r²SCAN+rVV10 gives Pb on Sb's site in BiSbTe3 (P2/m) (an ordered alloy) a Bader charge of the Pb atom (defect charge -1) of 0.67 e.
r2SCAN predicts that a lead atom occupying a tantalum lattice site in ferroelectric lithium tantalate has a Bader charge of the Pb atom (defect charge +3) of 2.22 e, a Bader charge of the Pb atom (defect charge -1) of 2.25 e and a Bader charge of the Pb atom (defect charge -3) of 1.45 e.